Computed values

bare Ru(0001), band of the antisymmetric C-H stretch of CH2 bonded to C and Ru (one mode per cell) at the reacting site after the step Pt(MeCp)Me3 → C9H15Pt* + H* (Pt(MeCp)Me3 dissociates at a C-H bond of the ring's methyl), 1.0 nm² cell | GGA-PBEsol (remark: the product may have lower forms) | mean bond distance of the stretching bonds 1.100 Å
reaction SiH2I2* → SiH2I* + I* on Si-terminated PtSi(011) (axes b < a < c) precovered with 6.3 I per nm², 1.58 nm² cell | r2SCAN+rVV10//rev-vdW-DF2 (remark: not checked against measurements; the surface itself rearranges) | reaction energy with each species adsorbed separately 1.12 eV
α-cristobalite SiO2(101) with 2.4 OSiMe3 and 2.4 OH per nm², reaction O-H* + InMe3 → O-InMe2* + CH4 (first ligand exchange), 1.63 nm² cell | r2SCAN+rVV10 (remark: this method missed its lab check on barriers) | activation energy from the adsorbed state 0.71 eV | ΔE_TS (vs. separated reactants) -0.01 eV | back-reaction barrier from the surface-bound products 1.43 eV | overall ΔE‡ including the desorption step (greatest rise from any state to any that follows it) 0.71 eV
non-crystalline In–Ga–Zn oxide with [In]:[Ga]:[Zn] = 3:2:1, Ga atom (bonded to 4 O; 3.36 Å from the defect) at an O vacancy with one H 2.8 Å away (charge -1; as H on metal; the missing O was bonded to 4 In; the metals nearest to the vacant site are In at 1.7 Å, In at 2.0 Å, In at 2.2 Å, In at 2.4 Å and Ga at 3.4 Å) | LAK on r2SCAN geometries (remark: such values missed their lab check; a learned potential made the glass; it may ionize in a larger cell; metals trap two of the electrons, and in HSE06 such forms are almost never as stable as charge +1) | ⁷¹Ga quadrupolar coupling constant C_Q 15.1 MHz
Si–N bond scission by aqueous HF/HCl in the SiN_x model cluster Si(NH₂)F₂-N(SiH₃)₂, 3 further explicit waters, etchant at 1 mol/L, its parts already together, associative path | r2SCAN-D4/SMD//B3LYP-D4 (remark: this method missed its lab check; the change with temperature is unreliable; a structure keeps a stray imaginary mode; probably overstates the barrier, as another protonated group would leave first; ωB97M-V's Si-N barriers are far below those from measured etch rates) | base-10 logarithm of the per-bond Eyring rate in s⁻¹ at 80 °C and a pre-associated etchant concentration of 1 mol L⁻¹ 8.3
tetragonal (P42/nmc) ZrO2 with La on 12.5% of the cation sites and compensating vacancies on 3.12% of the O sites, clamped to the polar phase's (001) plane at +2% biaxial strain, in its own lowest orientation, one quasi-random Zr28La4O62 cell | LDA (remark: the same calculation in r2SCAN+rVV10 missed its lab check; the polar phase is strongly distorted; the tetragonal cell is distorted, and is tetragonal only on average) | total energy relative to the ferroelectric orthorhombic (Pca2_1) film -33.3 meV per formula unit
layered hexagonal AlN doped with 8.33 cat% Y, held flat, clamped to the wurtzite phase's (0001) plane at +3% biaxial strain, one quasi-random Al44Y4N48 cell | GGA-PBEsol (remark: not checked against measurements) | ΔE relative to the wurtzite film 172.4 meV per formula unit
AlAs, C incorporated on the As sublattice next to Te incorporated on the As sublattice, charge 0, Cs symmetry, local vibrational mode: the 11th highest of 13 found about its light atoms, mostly of atoms other than the defect's C, in a phonon gap | r²SCAN (remark: further local modes may be missing) | proportion of the vibrational mode's kinetic energy carried by an Al neighbour 2.03 Å away from the C of the defect (greatest share of 3 such neighbours) 0.23 | mode kinetic energy fraction on Al at 2.03 Å from the defect C atom (2nd highest value among 3 such neighbors) 0.20 | fractional contribution of the defect's carbon atom to the kinetic energy of the mode 0.10 | modal KE fraction (nearby As, higher value of 2) 0.08 | fractional contribution of a nearby arsenic atom to the kinetic energy of the mode (lesser of 2 such contributions) 0.07 | KE(Al)/KE(mode) for Al at 2.03 Å from defect C (3rd highest ratio of 3 such atoms) 0.07
MoO₂Cl₂ adsorbed on fluorinated monoclinic ZrO₂(001) with 7.5 bridging F per nm², coverage 0.93 per nm², intact | r2SCAN+rVV10 | sum of the net atomic Bader charges over the adsorbate -0.09 e | VL shift upon adsorption 0.40 eV
metathesis reaction GaH₂F + BH₃ → GaH₃ + BH₂F in the gas phase | CCSD(T)//ωB97X-D3(BJ) (remark: not checked against measurements) | 298 K reaction enthalpy -46.9 kJ mol⁻¹
monoclinic HfO2 (P21/c), vacancy of O next to a vacancy of O, on the O site with 4 Hf neighbours at a mean 2.20 Å and the O site with 4 Hf neighbours at a mean 2.20 Å, net spin 1 μB at charge -1 and 0 μB at charge -2 | HSE (remark: the spin is unsure; such barriers missed their lab check, and real ones can be far lower) | ΔE_b for electron capture, q = -1 (classical, from potential energy curves along the configuration coordinate) 0.02 eV | Marcus electron-capture barrier, q = -1 0.02 eV
aqueous reaction Si(NH₂)₂(OH)-N(SiH₃)₂ + H₂PO₄⁻ (Si–N scission, SiN_x cluster model), 3 further explicit waters, etchant at 1 mol/L, associative path | ωB97M-V/SMD//B3LYP-D4 (remark: this method missed its lab check; ωB97M-V's Si-N barriers are far below those from measured etch rates) | contribution of the gas-phase electronic energy to Δ‡G at T = 25 °C 46.6 kJ mol⁻¹ | implicit-solvent correction to the activation free energy at 25 °C -82.6 kJ mol⁻¹ | ΔZPVE term in ΔG‡ (25 °C) 14.9 kJ mol⁻¹ | thermal enthalpy contribution to the Gibbs free energy of activation at 25 °C -1.8 kJ mol⁻¹ | entropy term (-TΔS) of the free energy barrier at 25 °C 57.4 kJ mol⁻¹
amorphous-phase Ti₇₂Si₁₈C₁₀, melt-quenched | r2SCAN on PBEsol geometries (remark: a learned potential made the glass) | DOS at the Fermi level 0.87 states/(eV atom)
gaseous iPr-amd, name: the neutral radical of the N,N'-diisopropylacetamidinato ligand | G0W0@ωB97X-D3(BJ)//ωB97X-D3(BJ) (remark: not checked against measurements) | ionization energy of occupied level 19, counted from the highest, degenerate levels grouped 17.4 eV | ionization energy of occupied level 20, counted from the highest, degenerate levels grouped 19.1 eV | ionization energy of occupied level 21, counted from the highest, degenerate levels grouped 19.9 eV | ionization energy of occupied level 22, counted from the highest, degenerate levels grouped 22.4 eV | ionization energy of occupied level 23, counted from the highest, degenerate levels grouped 23.1 eV | ionization energy of occupied level 24, counted from the highest, degenerate levels grouped 23.7 eV
α-Al₂O₃, N incorporated on the O sublattice next to an O vacancy, net spin 0 μB at charge +3 and 1 μB at charge +2, in a metastable form at charge +3 | DD-r2SCAN | (+2/+3) triple donor level above the valence band 1.60 eV | (+2/+3) triple donor level below the conduction band 8.55 eV
hydrogen-passivated Ge(100)-2×1 surface with one hydrogen atom on each dimer atom, etch step (*Ge)2(*GeH)Ge(OCH3) + HCl(g) → (*Ge)2GeCl(OCH3) + *GeH2 (HCl breaking the Ge-Ge dimer bond), 1.28 nm² cell | r2SCAN+rVV10 (remark: a proton is already shared or passed in the adsorbed state) | zero-point contribution to the activation barrier measured from the adsorbed reactant -0.11 eV | change in zero-point energy upon adsorption, before reaction 0.06 eV